1. ScHf3Al8 (No. 156), Vac_Al^0 center (site 2 of 4), 36-atom cell: GGA-PBEsol D(E) averaged from about 0.4 eV below to about 0.4 eV above EF 0.537 states/eV per atom
2. Pt8PdAl2 (P-1), neutral Pt vacancy (site 4 of 4), 33-atom cell: HSE D(E) averaged from about 0.4 eV below to about 0.4 eV above EF 0.504 states/eV per atom
3. Mg3MoN3(001) slab (No. 63), 6.7 Å film: GGA-PBEsol surface energy 1.03 J/m2
4. Y2CuO4 (Cmce): r²SCAN mean atomic volume 12.4 A^3/atom
5. WC-type MoC, Li_Mo center, 1 in 18: GGA-PBEsol D(E) averaged from about 0.4 eV below to about 0.4 eV above EF 0.306 states/eV per atom
6. LiBaBO3 (P21/c), Pb substituting for Li, 1 in 4: r2SCAN+rVV10 net spin magnetization integrated over the cell 1 Bohr magnetons, highest spin moment of any atom 0.138 Bohr magnetons
7. HfPtGe (No. 62), Ge_Pt^0 center, 24-atom cell: r²SCAN calculated E_gap (HOMO-LUMO) 0.000 eV
8. Ru3AuAl4 (No. 47), Ge_Al center (next to 6 Al and 8 Ru), 1 in 16: GGA-PBEsol D(E) averaged from about 0.4 eV below to about 0.4 eV above EF 0.223 states/eV per atom